Calculated properties

* 4H-SiC (P63mc) with P on 2.78% of the Si sites (1.3×10²¹ cm⁻³), periodic array of neutral dopants, site beside 4 C (quasi-cubic), at the undoped r2SCAN lattice, site symmetry 3m, no spin-orbit coupling: HSE06 on r2SCAN geometries (remark: not checked against measurements) theoretical bandgap of the undoped material 3.137 eV
* gaseous Sc(OH)⁻, doublet, anion of: hydroxoscandium: ωB97X-D3(BJ) Sc–O distance 1.932 angstrom
* Σ99 (771)[1-10] symmetric tilt grain boundary in diamond-cubic Ge: HSE06 (remark: not checked against measurements; a lower structure may exist; may depend on the cell's size) grain boundary energy per unit area 0.428 J m-2
* gas-phase ion-pair formation e⁻ + HiPr-amd → iPr-amd⁺ (rearranged) + H⁻ + e⁻, parent molecule: N,N'-diisopropylacetamidine: ωB97M-V//ωB97X-D3(BJ) (remark: not checked against measurements) 0 K thermochemical threshold energy 8.82 eV
* Rh (space group Fm3̄m), isolated 1.14 nm thick (100) slab, 6 atomic layers, with 6.9 O atoms/nm² adsorbed in an ordered layer on the top face, 300 K, current along [001]: PBEsol on rescaled r2SCAN geometries (remark: not checked against measurements) ballistic conductance per unit width for a Fermi level shift of -0.2 eV 21.7 G₀/nm, ballistic conductance per unit width for a Fermi level shift of -0.1 eV 21.4 G₀/nm, ballistic conductance per unit width for a Fermi level shift of +0.1 eV 21.5 G₀/nm, ballistic conductance per unit width for a Fermi level shift of +0.2 eV 22.3 G₀/nm
* gaseous GaH3(NHMe2), name: (dimethylamine)trihydridogallium: PBE0-D3(BJ)//ωB97X-D3(BJ) (remark: not checked against measurements; the ion is at best metastable; a dipole-bound anion wouldn't show in this basis) adiabatic electron affinity (optimised anion fragmented but still loosely held together) -0.39 eV
* a-In–Ga–Zn–O with cation ratio In:Ga:Zn = 3:2:1, In atom (neighbours O at 2.08, 2.15, 2.21, 2.21 and 2.26 Å; nearest metal Zn at 3.33 Å; 5.16 Å from the defect) at an O vacancy (charge +1; the missing O was bonded to 2 In, 1 Ga and 1 Zn; nearest metals Ga at 2.0 Å, Zn at 2.5 Å, In at 2.7 Å, In at 3.1 Å and In at 3.6 Å): LAK on r2SCAN geometries (remark: a learned potential made the glass; it may ionize in a larger cell; this form is never the stable one in HSE06) s-orbital spin population in the atom's PAW sphere 0.011 electrons, α minus β p-electron population in the atom's PAW sphere 0.005 electrons, local d spin magnetization in the PAW sphere 0.001 electrons
* amorphous In-Ga-Zn oxide (In:Ga:Zn = 3:1:1), In atom (bonded to 6 O; to 5 O without the defect; 2.73 Å from the defect) at interstitial H (charge -1; as a hydroxyl; nearest metals In at 2.7 Å, In at 2.7 Å, In at 3.0 Å, In at 3.3 Å and In at 3.5 Å): r²SCAN (remark: not checked against measurements; a learned potential made the glass; it may ionize in a larger cell; metals trap two of the electrons, and in HSE06 such forms are almost never as stable as charge +1; without the cell's charged background, about 0.2 eV higher per unit of positive charge; with the core hole its sign may differ) In 1s binding energy shift without final-state effects, relative to the In average in the defect-free film 0.31 eV, In 1s binding energy shift in the initial-state approximation, relative to the same atom without the defect 0.30 eV
* Cl on O's site in a stack of monoclinic HfO2(010) between W(110) electrodes with 5.6 more O per nm², 2.1 Å from the electrode's outer plane at interface 1, at a site bonded to 2 Hf + 2 W, 9.4×10¹³ per cm²: HSE06 (remark: one site in one model; the defect moves or rebonds away from this site; includes another atom's leaving its site; includes a wider rearrangement of the stack; not checked against measurements) formation energy at the metal gate Fermi level, chemical potentials from Cl₂ and O₂ molecules 3.89 eV
* gaseous Nb(OH), name: hydroxoniobium: CCSD(T)//ωB97X-D3(BJ) (remark: not checked against measurements) vertical ionization potential 6.84 eV, IP_ad 6.48 eV, vertical electron affinity EA_v 0.83 eV, adiabatic electron affinity (AEA) 0.87 eV, anion vertical detachment energy 0.89 eV
* clean (111) surface of aluminum, etch step CCl4(g) → CCl3 (near the surface, with no covalent bond to it) + Cl (on 1 Al) (CCl4 breaking its C-Cl bond), 1.10 nm² cell: RPBE//r2SCAN+rVV10 (remark: not checked against measurements) ΔE_ads before reaction (negative if bound) 0.17 eV
* monoclinic HfO₂(010) sandwiched between TiN(001) electrodes with an excess of 7.5 O atoms/nm², Hf atom (bonded to 6 O at 1.96 to 2.23 Å; 3.0 Å into the monoclinic HfO2(010) from the electrode's outer plane) in a stack: PBEsol ΔSCF on r2SCAN geometries (remark: atoms' shifts narrowly missed their lab check; one small model of the interface; the shift's zero is unsure by a few tenths of an eV; the frozen core made Hf's shifts 21% too large in test molecules) Hf 4f BE shift (reference: mean peak position in monoclinic HfO₂(010), 3–5.5 Å from the metal) -0.19 eV, initial-state (IS) core-level shift ΔEIS of Hf 4f, with the mean binding energy 3 to 5.5 Å away from the metal in monoclinic HfO₂(010) taken as zero -0.17 eV, contribution of final-state effects to the hafnium 4f core-level shift, measured from the mean line of atoms lying 3 to 5.5 Å from the metal in monoclinic HfO₂(010) -0.02 eV
* baddeleyite-type HfO₂, Tiᵢ center, charge +3, spin 1/2, about C1 symmetry, nucleus: Hf with 7 O at 2.02 to 2.27 Å and 1 Ti at 2.69 Å, 2.69 Å from the atom with the most spin: DD-PBE0 on HSE06 geometries ∫(ρ↑ − ρ↓) dV over the atom's Voronoi cell 0.036 electrons
* O-vacancy defect near the interface of an amorphous HfO₂ film on amorphous In₃GaZn₂O₈, 0.0 Å into the amorphous HfO2 from interface 2, total charge 0, reaction: the O vacancy + H2 → 2 H on its cations: HISS (remark: one path at one site in one model; may include a change elsewhere in the stack; not checked against measurements) backward barrier 1.15 eV
* the reaction AlH2(CH3CH(CH3)O)* → AlH2* + CH3CH(CH3)O* on Al-terminated Al3Ti(110): optB88-vdW//rev-vdW-DF2 (remark: this method puts whole depositions too far uphill) reaction energy with each species adsorbed separately 0.43 eV
* amorphous In-Ga-Zn oxide (In:Ga:Zn = 1:3:2), 36 Ga atoms, defect-free, quenched sample 1: HSE06 on r2SCAN geometries (remark: such values missed their lab check; a learned potential made the glass) average absolute nuclear quadrupole coupling constant C_Q of ⁷¹Ga across all sites 17.4 MHz, site-averaged magnitude of the ⁷¹Ga NMR quadrupolar coupling C_Q (28 sites with 4 O in the first coordination shell) 17.8 MHz, site-averaged magnitude of the ⁷¹Ga NMR quadrupolar coupling C_Q (7 sites with 5 O in the first coordination shell) 15.4 MHz
* neutral N atom interacting with a neutral Ca atom in vacuum, lowest electronic state found, classical scattering by the repulsive part of the potential, by centre-of-mass energy: scalar-relativistic PBE0 (remark: not checked against measurements; the basis may hold a barely bound electron too tightly) momentum-transfer cross section at 300 eV 1.17 Å², momentum-transfer cross section at 1000 eV 0.511 Å², momentum-transfer cross section at 3000 eV 0.202 Å²
* non-crystalline W₃₆Si₂₄N₄₀, melt-quenched: PBEsol (remark: a learned potential made the glass) typical distance from each Si atom to its closest Si neighbor 2.66 angstrom, typical nearest-neighbour distance from Si to W 2.55 angstrom, typical nearest-neighbour distance from Si to N 1.78 angstrom, typical distance from each W atom to its closest W neighbor 2.69 angstrom, typical nearest-neighbour distance from W to N 2.02 angstrom, typical distance from each N atom to its closest N neighbor 2.63 angstrom
* a-In–Ga–Zn–O with cation ratio In:Ga:Zn = 1:1:2, Zn atom (bonded to 5 O at 1.93 to 2.24 Å), defect-free, quenched sample 4: r2SCAN with semicore states (remark: such values missed their lab check; a learned potential made the glass) ⁶⁷Zn quadrupole coupling constant (C_Q) 35.1 MHz
* non-crystalline InGaZnO₄, 10 O atoms (those within 4 Å of the defect) at an O vacancy (charge 0; the missing O was bonded to 3 In and 1 Zn; nearest metals In at 1.3 Å, In at 2.1 Å, Zn at 2.2 Å, In at 2.9 Å and Ga at 3.0 Å): r²SCAN (remark: not checked against measurements; a learned potential made the glass) initial-state contribution to the mean oxygen 1s binding-energy shift from the same atoms in the absence of the defect 0.24 eV
* the reaction CH3CH2CH2C* → CH3CH2CHC* + H* on Si-terminated TiSi(210) (axes b < c < a): RPBE//rev-vdW-DF2 (remark: not checked against measurements) reaction energy with each species adsorbed separately 0.46 eV
* reaction Co(CH3CH(CH3)NCHCHNC(CH3)CH3)(iPr-dad)* → Co(iPr-dad)* + CH3CH(CH3)NCHCHNC(CH3)CH3* on Al/Co-terminated CoAl(110), iPr-dad: 1,4-diisopropyl-1,4-diazabutadiene: harmonic transition-state theory on RPBE//rev-vdW-DF2 (remark: the barrier may be far too high, as the path may not begin at the reactant's lowest pose) log10 of the reverse reaction rate per site in s⁻¹ at unit coverages and 300 °C -1.9
* dissociation of adsorbed CH₃CH(CH₃)OH into adsorbed CH₃CH(CH₃)O and H on Ir(111): r2SCAN+rVV10//rev-vdW-DF2 (remark: not checked against measurements) reaction energy with each species adsorbed separately -0.05 eV
* glassy Zn₂SiO₄, reaction Si-O + HF → Si-F + H-O of one molecule with one Si-O bond, at one 1.64 Å bond picked for a low transition state, with the attacked Si bonded to 4 O, and the leaving O to 1 Si and 2 Zn at angles of 108° and 125° to the bond: r2SCAN+rVV10 (remark: a learned potential made the glass; a higher saddle may lie on the way) theoretical Eg(Γ) at the transition state 2.66 eV